With HSE06, we obtain for CdMn$_2$O$_4$ (cadmium manganite) [I4$_1$/amd] a calculated least direct gap of 2.98 eV.